Within r²SCAN, YW$_{15}$C$_{16}$ [Fmm2] is found to have a net magnetization of 0.00 μ_B/atom.

Within r²SCAN, Sr$_2$NiRh$_3$ [R$\bar{3}$m] is found to have a net magnetization of 0.02 μ_B/atom.

Within r²SCAN, TaFe$_3$Ni$_{12}$ [P4/mmm] (remark: the magnetic order is undecided) is found to have a net magnetization of 0.00 μ_B/atom.

Within r²SCAN, Gd2SCl4 [C2/c] (remark: the magnetic order is undecided) is found to have a net magnetization of 0.00 μ_B/atom.

Ba$_2$CuZn [Amm2] was studied in r²SCAN, where its net magnetization equals 0.07 μ_B/atom.

Ne$_{63}$Br [Fm$\bar{3}$m] was studied in rev-vdW-DF2 (remark: the magnetic order is undecided), where its net magnetization equals 0.02 μ_B/atom.

Within r2SCAN+rVV10, In$_2$Ge$_2$Te [R$\bar{3}$m] is found to have a net magnetization of 0.00 μ_B/atom.

Within r2SCAN+rVV10, Ca$_2$P$_6$O$_{17}$ [P2$_1$] is found to have a net magnetization of 0.00 μ_B/atom.

Sc$_2$OsGa [P4/mmm] was studied in r²SCAN, where its net magnetization equals 0.00 μ_B/atom.

LuScO$_2$I$_2$ [Pmm2] was studied in r2SCAN+rVV10, where its net magnetization equals 0.00 μ_B/atom.

Within r²SCAN, Mg$_{32}$Pt$_{16}$AlSn$_{15}$ [Fmm2] is found to have a net magnetization of 0.00 μ_B/atom.

Pb5HfTi4O15 [Cm] was studied in r2SCAN+U, where its net magnetization equals 0.00 μ_B/atom.

Sc$_{17}$Ir$_6$VO$_{36}$ [P1] was studied in r²SCAN (remark: the magnetic order is undecided), where its net magnetization equals 0.03 μ_B/atom.

Within r2SCAN+rVV10, CuPtTe4 [P2/m] is found to have a net magnetization of 0.00 μ_B/atom.

Within r2SCAN+rVV10, tetragonal Hg₂₄ReSe₃₂Zn₇ [I-42m] is found to have a net magnetization of 0.00 μ_B/atom.

Within r²SCAN, LaPd$_2$Zn$_9$ [I4$_1$/amd] is found to have a net magnetization of 0.00 μ_B/atom.

Within r2SCAN+rVV10, Ca$_4$ZnO$_5$ [R$\bar{3}$m] is found to have a net magnetization of 0.00 μ_B/atom.

ScNb(PO$_4$)$_2$(SO$_4$) [Cc] was studied in r2SCANh, where its net magnetization equals 0.00 μ_B/atom.

SrB$_2$S$_4$ [R$\bar{3}$] was studied in r²SCAN, where its net magnetization equals 0.00 μ_B/atom.

Pb$_{16}$Ti$_{15}$RuO$_{48}$ [I4mm] was studied in r²SCAN (remark: the magnetic order is undecided), where its net magnetization equals 0.03 μ_B/atom.

Ca$_3$Mg$_2$Ni$_{13}$ [R$\bar{3}$m] was studied in r²SCAN, where its net magnetization equals 0.25 μ_B/atom.

CeTiGe [I4/mmm] was studied in r²SCAN, where its net magnetization equals 1.01 μ_B/atom.

Within r²SCAN, Sc4TiCo5 [P4/mmm] is found to have a net magnetization of 0.17 μ_B/atom.

Pt$_7$Ag$_3$ [Amm2] was studied in MS2, where its net magnetization equals 0.00 μ_B/atom.

TaNb$_5$C$_6$ [C2/m] was studied in r²SCAN, where its net magnetization equals 0.00 μ_B/atom.

Ca$_4$AlZr$_4$Ge$_7$O$_{28}$ [P1] was studied in r²SCAN (remark: the magnetic order is undecided), where its net magnetization equals 0.02 μ_B/atom.

ScW$_7$Mo$_{24}$ [Fm$\bar{3}$m] was studied in r²SCAN, where its net magnetization equals 0.00 μ_B/atom.

ternary skutterudite Co$_2$Sn$_3$Se$_3$ was studied in r²SCAN, where its net magnetization equals 0.00 μ_B/atom.

Within HSE, ScNb$_3$O$_9$ [P2$_1$/m] is found to have a net magnetization of 0.00 μ_B/atom.

CoSb2-type RhP$_2$ was studied in r²SCAN, where its net magnetization equals 0.00 μ_B/atom.

Sr$_2$Au$_3$Si [Pmm2] was studied in r²SCAN, where its net magnetization equals 0.00 μ_B/atom.

Within r²SCAN, CdAl4Sb4Te [R3m] is found to have a net magnetization of 0.00 μ_B/atom.